Computed values

Si(111) surface with each topmost Si atom bonded to one H atom, etch step (*Si)3Si• + FNO(g) → (*Si)3SiF + NO(g) (the dangling bond taking F from FNO), 1.15 nm² supercell
functional: r2SCAN+rVV10
remark: other bonds change too
zero-point correction ΔE_ZPE to the energy of reaction from isolated reactants to isolated products: 0.00 eV

clean Si(001)-2×1, strained by +3.0% in its plane, reaction Ge (second layer) + Si (top layer) → Ge (top layer) + Si (second layer) (direct exchange between the top two layers; the two bonded atoms swap places directly, with no adatom or vacancy to help), 2.51 nm² cell
functional: r2SCAN+rVV10
remark: a bare dimer is flat rather than buckled in some state; on this stretched face a flat dimer may be lower; other bonds change too
zero-point energy correction to the reaction energy: 0.00 eV